Crystal & System & Functional & Remark & Result \\
\hline
gas-phase reaction Hf(NMe2)3(OMe) → HfH(NMe2)3 + HCHO & - & transition-state theory on CCSD(T)//PBE0-D3(BJ) & not checked against measurements; the saddle lies below the separated products & log10 of the HPL rate constant k∞ in s⁻¹ at 200 °C -14.2; log10 of the HPL rate constant k∞ in s⁻¹ at 300 °C -9.4; log10 of the HPL rate constant k∞ in s⁻¹ at 400 °C -5.9 \\
amorphous indium gallium zinc oxide with an atomic ratio of In:Ga:Zn = 3:1:1 & In atom (bonded to 5 O; to 6 O without the defect; 3.11 Å from the defect) at an O vacancy holding one H (charge +1; as H on metal; the missing O was bonded to 2 In and 2 Zn; nearest metals Zn at 1.8 Å, In at 2.2 Å, Zn at 2.6 Å, In at 3.1 Å and Ga at 3.1 Å) & LAK on r2SCAN geometries & such values missed their lab check, which had only other elements; a learned potential made the glass & C_Q(¹¹⁵In) 254 MHz \\